First-principles data

With PBEsol on HSE06 geometries, we obtain for the $\mathrm{N_{i}}$ defect in wurtzite GaN (charge +2, spin 1/2, about C1 symmetry, nucleus: Ga with 4 N at 1.91 to 1.96 Å, 4.64 Å from the atom with the most spin) a quadrupole coupling eQVzz/h of ⁶⁹Ga of -11.5 MHz and a net spin on the atom (in its Voronoi cell) of 0.004 electrons.
With HSE, we obtain for the ($\mathrm{C_{O}}$ + $\mathrm{F_{O}}$) complex in β-Ga$_{2}$O$_{3}$ (charge 0, spin 1/2, on the O site with 3 Ga at a mean 1.91 Å and the O site with 3 Ga at a mean 1.87 Å, about C1 symmetry, nucleus: Ga with 1 C at 1.88 Å and 3 O at 1.92 to 1.99 Å, 1.88 Å from the atom with the most spin) (remark: this charge is never the stable one) a quadrupole coupling eQVzz/h of ⁶⁹Ga of -73.4 MHz, a field-gradient asymmetry η of 0.30, a net spin on the atom (in its Voronoi cell) of 0.009 electrons, a net s spin on the atom (in its PAW sphere) of -0.013 electrons, a net p spin on the atom (in its PAW sphere) of 0.001 electrons and a net d spin on the atom (in its PAW sphere) of 0.012 electrons.